Calculated properties

triclinic ordered Hf0.5Zr0.5O2 in P-1, triclinic, substitutional Ge impurity at the Hf site, an ordered alloy by DD-RSH-CAM (remark: the carriers may be the host's own; a charge may not be stable) => most positive thermodynamically stable charge state 2 e
polar orthorhombic HfO2 in Pca2_1, orthorhombic, substitutional Ru impurity at the Hf site by DD-RSH-CAM (remark: the carriers may be the host's own; a charge may not be stable; a further charge may be stable) => most positive thermodynamically stable charge state 4 e
2H-WSe2 in P63/mmc, P on W's site by r2SCAN+rVV10 with HSE06 band edges (remark: a further charge may be stable; this method missed its lab check) => most positive thermodynamically stable charge state 0.00 e, minimum stable charge q_min -1 e
zircon (ZrSiO4), Ar in an interstitial position by r2SCAN with HSE06 band edges (remark: the carriers may be the host's own; a lower state may be missing; the guest may have taken a host atom's site; a further charge may be stable) => most positive thermodynamically stable charge state 2 e
sphalerite ZnTe, substitutional Sn impurity at the Zn site by r2SCAN+rVV10 with HSE06 band edges (remark: a further charge may be stable) => most positive thermodynamically stable charge state 2 e
zinc-blende Ge0.5Si0.5, substitutional Ag impurity at the Ge site by r2SCAN with HSE06 band edges (remark: a further charge may be stable) => most positive thermodynamically stable charge state 0.00 e
O_ad on free-standing ML BiOCl by HSE06 (remark: a further charge may be stable) => maximum stable defect charge q_max 2 e, most negative thermodynamically stable charge -2 e
rhombohedral ZnInGaO4 (zinc indium gallium oxide) in R3m, rhombohedral, substitutional Rh impurity at the In site by r2SCAN with HSE06 band edges => most positive thermodynamically stable charge state 2 e, minimum stable charge q_min 0.00 e
triclinic ordered GeSe0.75S0.25 in P-1, triclinic, substitutional F impurity at the Se site, an ordered alloy, on the 2i site with 3 Ge neighbours at a mean 2.57 Å by DD-RSH-CAM (remark: this method missed its lab check) => most positive thermodynamically stable charge state 1 e, minimum stable charge q_min -1 e
Te-site N in free-standing 2H-MoTe2 single layer by dielectric-dependent range-separated hybrid r2SCAN => maximum stable defect charge q_max 1 e, most negative thermodynamically stable charge -1 e
rhombohedral GeTe, substitutional O impurity at the Te site by r2SCAN+rVV10 with HSE06 band edges (remark: a further charge may be stable; this method missed its lab check) => most positive thermodynamically stable charge state 0.00 e
zinc-blende BP in F-43m, Sn on B's site by HSE06 (remark: a further charge may be stable; this method missed its lab check) => most positive thermodynamically stable charge state 1 e, minimum stable charge q_min 0.00 e
3R-MoS2, substitutional Co impurity at the Mo site by DD-RSH-CAM (remark: this method missed its lab check) => most positive thermodynamically stable charge state 0.00 e, minimum stable charge q_min -2 e
α-Sb2Te3, B in an interstitial position by DD-RSH-CAM (remark: a charge may not be stable; a lower state may be missing; a further charge may be stable; this method missed its lab check) => most positive thermodynamically stable charge state 3 e
orthorhombic Si2CN4 in Aea2, orthorhombic, As in an interstitial position by DD-RSH-CAM (remark: a lower state may be missing; a further charge may be stable; this method missed its lab check) => most positive thermodynamically stable charge state 3 e
zinc-blende AlP, substitutional Sn impurity at the Al site by r2SCAN with HSE06 band edges (remark: a further charge may be stable; this method missed its lab check) => most positive thermodynamically stable charge state 1 e, minimum stable charge q_min 0.00 e
zinc-blende InAs in F-43m, Re on In's site by HSE06 (remark: a charge may not be stable; this method missed its lab check) => most positive thermodynamically stable charge state 2 e
w-AlN, substitutional C impurity at the Al site by r2SCAN with HSE06 band edges (remark: this method missed its lab check) => most positive thermodynamically stable charge state 1 e, minimum stable charge q_min -1 e
rutile TiO2 in P42/mnm, Ca on Ti's site by r2SCAN with HSE06 band edges (remark: a further charge may be stable) => most positive thermodynamically stable charge state 0.00 e, minimum stable charge q_min -2 e
vacancy on an outer site of N in free-standing monolayer WSi2N4 by HSE06 => maximum stable defect charge q_max 1 e, most negative thermodynamically stable charge -1 e
CuAu-ordered Ga0.5Al0.5As, substitutional Pb impurity at the Ga site, an ordered alloy by r2SCAN with HSE06 band edges (remark: this method missed its lab check) => most positive thermodynamically stable charge state 1 e, minimum stable charge q_min -1 e
ferroelectric TaLiO3, substitutional C impurity at the Li site by r2SCAN with HSE06 band edges (remark: a further charge may be stable) => most positive thermodynamically stable charge state 3 e, minimum stable charge q_min 1 e
cubic CaF2, substitutional Y impurity at the Ca site by r2SCAN with HSE06 band edges (remark: a further charge may be stable; this method missed its lab check) => most positive thermodynamically stable charge state 1 e, minimum stable charge q_min 0.00 e
GeSi3 in P-4m2, interstitial Ru, an ordered alloy by DD-RSH-CAM (remark: a lower state may be missing; a charge may not be stable; this method missed its lab check) => most positive thermodynamically stable charge state 1 e, minimum stable charge q_min 0.00 e